DFT results

Q: What does PW6B95-D3(BJ)//ωB97X-D3(BJ) give for the homogeneous gas reaction MoO<sub>2</sub>Cl<sub>2</sub> + BCl<sub>3</sub> → MoO(BCl<sub>2</sub>O)Cl<sub>3</sub> (addition route) (remark: not checked against measurements; part of the path wasn't followed, so the barrier may be higher)?
A: The singlet TS enthalpy at 298 K with respect to the isolated reactants is -2.1 kJ mol⁻¹.

Task: estimate the PW6B95-D3(BJ)//ωB97X-D3(BJ) result for the gas-phase reaction SiCl3(CH2CH2CH3) + Si(NH2)4 → Si(NH2)3(NHSiCl2(CH2CH2CH3)) + HCl (second reactant: a molecular model of an amino group; surface modeled: silicon nitride) (remark: not checked against measurements).
Answer: singlet TS enthalpy at 298 K with respect to the isolated reactants (step 1 of 2) 22.9 kJ mol⁻¹

Q: What does PW6B95-D3(BJ)//ωB97X-D3(BJ) give for the gas-phase reaction HfCpCl3 + Si(NH2)4 → Hf(NH2)Cl3 + Si(NH2)3(cyclo[CHCHCHCHCH]) (second reactant: a molecular model of an amino group; surface modeled: silicon nitride) (remark: not checked against measurements; another of the model's groups binds in the highest saddle, which may lie too low)?
A: The singlet TS enthalpy at 298 K with respect to the isolated reactants (step 1 of 2) is 81.5 kJ mol⁻¹.

Task: estimate the PBE0-D3(BJ)//ωB97X-D3(BJ) result for the gas-phase ligand exchange Pt(CH3)3Cp + AlH3 → PtH(CH3)2Cp + AlH2(CH3) (remark: not checked against measurements).
Answer: singlet TS enthalpy at 298 K with respect to the isolated reactants (step 2 of 2) -33.1 kJ mol⁻¹

Task: estimate the r2SCAN-D4//ωB97X-D3(BJ) result for the gas-phase ligand exchange Ni(CH2CHCH2)Cp + AlH3 → NiH(CH2CHCH2) + AlH2Cp (remark: not checked against measurements).
Answer: singlet TS enthalpy at 298 K with respect to the isolated reactants (step 1 of 2) -19.7 kJ mol⁻¹

Task: estimate the ωB97M-V//ωB97X-D3(BJ) result for the ligand redistribution NbBr<sub>5</sub>(g) + Al(CH<sub>3</sub>)<sub>3</sub>(g) → Nb(CH<sub>3</sub>)Br<sub>4</sub>(g) + Al(CH<sub>3</sub>)<sub>2</sub>Br(g) (remark: not checked against measurements; one step's saddle wasn't found in DFT).
Answer: singlet TS enthalpy at 298 K with respect to the isolated reactants (step 2 of 2) -67.4 kJ mol⁻¹

Q: What does CCSD(T)//ωB97X-D3(BJ) give for the gas-phase ligand exchange Ta(CH3)3Cl2 + AlH3 → TaH(CH3)2Cl2 + AlH2(CH3) (remark: not checked against measurements; one step's saddle wasn't found in DFT; its basis overbinds saddles with such heavy atoms, so the barrier is probably too low)?
A: The singlet TS enthalpy at 298 K with respect to the isolated reactants (step 2 of 2) is -48.4 kJ mol⁻¹.

Task: estimate the PBE0-D3(BJ)//ωB97X-D3(BJ) result for the gas-phase silylation IrCp(CO)2 + SiH4 → Ir(SiH3)(CO)2 + CpH (remark: not checked against measurements; a lower saddle may exist).
Answer: singlet TS enthalpy at 298 K with respect to the isolated reactants (step 2 of 2) 105.1 kJ mol⁻¹

Q: What does PW6B95-D3(BJ)//ωB97X-D3(BJ) give for the gas-phase reaction HN(CH3)2 + Si(OH)(OSiH3)3 → H2O + Si(OSiH3)3(N(CH3)2) (second reactant: a molecular model of a lone silanol; surface modeled: silica) (remark: not checked against measurements)?
A: The singlet TS enthalpy at 298 K with respect to the isolated reactants (step 2 of 2) is 77.0 kJ mol⁻¹.

Task: estimate the ωB97M-V//ωB97X-D3(BJ) result for gas-phase silyl group transfer between Pt(CH<sub>3</sub>)<sub>2</sub>(CO)<sub>2</sub> and SiH<sub>4</sub> producing Pt(SiH<sub>3</sub>)(CH<sub>3</sub>)(CO)<sub>2</sub> and CH<sub>4</sub> (remark: not checked against measurements).
Answer: singlet TS enthalpy at 298 K with respect to the isolated reactants (step 2 of 2) 92.4 kJ mol⁻¹

Task: estimate the PW6B95-D3(BJ)//ωB97X-D3(BJ) result for the protolytic elimination of HCl from WCl<sub>5</sub> + N<sub>2</sub>H<sub>4</sub> to form W(NH<sub>2</sub>NH)Cl<sub>4</sub> in the gas phase (remark: the same calculation in ωB97M-V missed its lab check on activation energies; a lower saddle may exist; a far lower saddle may exist; strong spin-orbit coupling is left out).
Answer: transition-state enthalpy at 298 K (relative to the separated reactants, doublet path, step 2 of 2) -44.9 kJ/mol

Q: What does ωB97M-V//ωB97X-D3(BJ) give for the ligand redistribution Rh(CH<sub>2</sub>CHCH<sub>2</sub>)<sub>3</sub>(g) + AlI<sub>3</sub>(g) → Rh(CH<sub>2</sub>CHCH<sub>2</sub>)<sub>2</sub>I(g) + Al(CH<sub>2</sub>CHCH<sub>2</sub>)I<sub>2</sub>(g) (remark: not checked against measurements)?
A: The singlet TS enthalpy at 298 K with respect to the isolated reactants (step 1 of 2) is -47.0 kJ mol⁻¹.

Q: What does ωB97M-V//ωB97X-D3(BJ) give for Rh(acac) + H<sub>2</sub> → RhH<sub>2</sub>(acac) (oxidative addition, gas phase) (acac: acetylacetonate) (remark: this method missed its lab check on activation energies; a ground state's spin is unsure)?
A: The relative enthalpy of the triplet transition state for step 2 of 2 at 298 K (separated reactants = 0) is -17.2 kJ mol⁻¹.

Q: What does ωB97M-V//ωB97X-D3(BJ) give for the ligand redistribution MoO<sub>2</sub>Cl<sub>2</sub>(g) + AlH<sub>3</sub>(g) → MoH(O)<sub>2</sub>Cl(g) + AlH<sub>2</sub>Cl(g) (remark: not checked against measurements)?
A: The singlet TS enthalpy at 298 K with respect to the isolated reactants (step 2 of 2) is -59.9 kJ mol⁻¹.

Task: estimate the r2SCAN-D4//ωB97X-D3(BJ) result for the gas-phase ligand exchange Ir(Me-amd)(CO)2 + BH3 → IrH(CO)2 + BH2N(C(CH3)(NCH3))(CH3) (Me-amd: N,N'-dimethylacetamidinate) (remark: not checked against measurements).
Answer: singlet TS enthalpy at 298 K with respect to the isolated reactants (step 1 of 2) -104.4 kJ mol⁻¹

Q: What does r2SCAN-D4//ωB97X-D3(BJ) give for the homogeneous gas reaction MoOF<sub>4</sub> + BCl<sub>3</sub> → Mo(BCl<sub>2</sub>O)ClF<sub>4</sub> (addition route) (remark: not checked against measurements)?
A: The singlet TS enthalpy at 298 K with respect to the isolated reactants (step 1 of 2) is 55.1 kJ mol⁻¹.

Task: estimate the PW6B95-D3(BJ)//ωB97X-D3(BJ) result for the gas-phase addition reaction of WO2Cl2 with BH3 giving WH(O)(BH2O)Cl2 (remark: not checked against measurements).
Answer: singlet TS enthalpy at 298 K with respect to the isolated reactants (step 2 of 2) -77.8 kJ mol⁻¹

Q: What does PW6B95-D3(BJ)//ωB97X-D3(BJ) give for the homogeneous gas reaction in which RhCl(CO)<sub>2</sub> oxidatively adds SiH<sub>4</sub> to afford RhH(SiH<sub>3</sub>)Cl(CO)<sub>2</sub> (remark: the same calculation in ωB97M-V missed its lab check on activation energies; a lower saddle may exist)?
A: The singlet TS enthalpy at 298 K with respect to the isolated reactants (step 2 of 2) is -59.2 kJ mol⁻¹.

Task: estimate the ωB97M-V//ωB97X-D3(BJ) result for the gas-phase ligand exchange Ir(C2H4)2Cp + AlH3 → IrH(C2H4)2 + AlH2Cp (remark: not checked against measurements; one step's saddle wasn't found in DFT).
Answer: singlet TS enthalpy at 298 K with respect to the isolated reactants (step 1 of 2) 37.9 kJ mol⁻¹

Task: estimate the ωB97M-V//ωB97X-D3(BJ) result for the homogeneous gas reaction in which CoCl<sub>2</sub> oxidatively adds SiH<sub>4</sub> to afford CoH(SiH<sub>3</sub>)Cl<sub>2</sub> (remark: this method missed its lab check on activation energies; a lower saddle may exist; part of the path wasn't followed, so the barrier may be higher).
Answer: transition-state enthalpy at 298 K (relative to the separated reactants, sextet path) 418.5 kJ/mol

Q: What does PBE0-D3(BJ)//ωB97X-D3(BJ) give for the gas-phase reaction Hf(CH3O)3Cp + Si(NH2)4 → Hf(CH3O)2(NH2)Cp + Si(NH2)3(OCH3) (second reactant: a molecular model of an amino group; surface modeled: silicon nitride) (remark: not checked against measurements; another of the model's groups binds in the highest saddle, which may lie too low)?
A: The singlet TS enthalpy at 298 K with respect to the isolated reactants (step 1 of 2) is -48.3 kJ mol⁻¹.

Task: estimate the CCSD(T)//ωB97X-D3(BJ) (ωB97X-V for some structures) result for the ligand redistribution WCl<sub>6</sub>(g) + BH<sub>3</sub>(g) → WHCl<sub>5</sub>(g) + BH<sub>2</sub>Cl(g) (remark: not checked against measurements; one step's saddle wasn't found in DFT; its basis overbinds saddles with such heavy atoms, so the barrier is probably too low).
Answer: singlet TS enthalpy at 298 K with respect to the isolated reactants (step 1 of 2) 21.7 kJ mol⁻¹

Task: estimate the ωB97M-V//ωB97X-D3(BJ) result for the gas-phase reaction RuCp2 + Si(NH2)4 → Ru(NH2)Cp + Si(NH2)3(cyclo[CHCHCHCHCH]) (second reactant: a molecular model of an amino group; surface modeled: silicon nitride) (remark: not checked against measurements; another of the model's groups binds in the highest saddle, which may lie too low).
Answer: singlet TS enthalpy at 298 K with respect to the isolated reactants (step 1 of 2) 241.3 kJ mol⁻¹

Q: What does CCSD(T)//ωB97X-D3(BJ) give for the ligand redistribution BCl<sub>3</sub>(g) + AlH<sub>3</sub>(g) → BHCl<sub>2</sub>(g) + AlH<sub>2</sub>Cl(g) (remark: not checked against measurements)?
A: The singlet TS enthalpy at 298 K with respect to the isolated reactants (step 2 of 2) is -95.9 kJ mol⁻¹.

Task: estimate the PBE0-D3(BJ)//ωB97X-D3(BJ) result for the ligand redistribution TiBr<sub>4</sub>(g) + Al(C<sub>2</sub>H<sub>5</sub>)<sub>3</sub>(g) → Ti(C<sub>2</sub>H<sub>5</sub>)Br<sub>3</sub>(g) + Al(C<sub>2</sub>H<sub>5</sub>)<sub>2</sub>Br(g) (remark: not checked against measurements).
Answer: singlet TS enthalpy at 298 K with respect to the isolated reactants (step 1 of 2) -22.8 kJ mol⁻¹

Task: estimate the PW6B95-D3(BJ)//ωB97X-D3(BJ) result for the gas-phase reaction HCl + Si(NH2)4 → NH3 + SiCl(NH2)3 (second reactant: a molecular model of an amino group; surface modeled: silicon nitride) (remark: not checked against measurements).
Answer: singlet TS enthalpy at 298 K with respect to the isolated reactants (step 1 of 2) -40.0 kJ mol⁻¹

Task: estimate the PBE0-D3(BJ)//ωB97X-D3(BJ) result for the gas-phase addition MoO2Cl2 + HCHO → Mo(HCOO)(OH)Cl2 (remark: not checked against measurements).
Answer: singlet TS enthalpy at 298 K with respect to the isolated reactants (step 1 of 2) 60.8 kJ mol⁻¹

Q: What does r2SCAN-D4//ωB97X-D3(BJ) give for the homogeneous gas reaction WOCl<sub>4</sub> + BH<sub>3</sub> → WH(BH<sub>2</sub>O)Cl<sub>4</sub> (addition route) (remark: not checked against measurements)?
A: The singlet TS enthalpy at 298 K with respect to the isolated reactants (step 1 of 2) is -7.9 kJ mol⁻¹.

Q: What does ωB97M-V//ωB97X-D3(BJ) give for the gas-phase abstraction RhCl3 + CH3 → RhCl2 + CH3Cl (remark: this method missed its lab check on activation energies; a ground state's spin is unsure)?
A: The transition-state enthalpy at 298 K (relative to the separated reactants, doublet path, step 1 of 2) is -83.4 kJ/mol.

Task: estimate the PW6B95-D3(BJ)//ωB97X-D3(BJ) result for the gas-phase ligand exchange MoO2Cl2 + Al(N(CH3)2)3 → MoO2(N(CH3)2)Cl + Al(N(CH3)2)2Cl (remark: not checked against measurements).
Answer: singlet TS enthalpy at 298 K with respect to the isolated reactants (step 1 of 2) -60.0 kJ mol⁻¹

Q: What does ωB97M-V//ωB97X-D3(BJ) give for the metathesis reaction RhCl3 + Al(C2H5)3 → Rh(C2H5)Cl2 + Al(C2H5)2Cl in the gas phase (remark: not checked against measurements; a ground state's spin is unsure)?
A: The singlet TS enthalpy at 298 K with respect to the isolated reactants (step 2 of 2) is -242.8 kJ mol⁻¹.

Q: What does PBE0-D3(BJ)//ωB97X-D3(BJ) give for the gas-phase oxidative addition Ru(chd)(CO)2 + HCl → RuH(chd)Cl(CO)2 (chd: 1,3-cyclohexadiene) (remark: the same calculation in ωB97M-V missed its lab check on activation energies; part of the path wasn't followed, so the barrier may be higher; a lower saddle may exist)?
A: The singlet TS enthalpy at 298 K with respect to the isolated reactants (step 2 of 2) is -25.6 kJ mol⁻¹.